Calculations on B(Hf) in monoclinic HfO2 (charge 0, spin 1/2, about C1 symmetry, nucleus: Hf with 7 O at 2.03 to 2.20 Å, 2.18 Å from the atom with the most spin) with DD-PBE0 on HSE06 geometries (remark: the isotropic part lacks core polarization) yield an isotropic ¹⁷⁷Hf hyperfine coupling a of -22.2 MHz and an axial ¹⁷⁷Hf hyperfine coupling b (A∥ = a + 2b) of -0.73 MHz.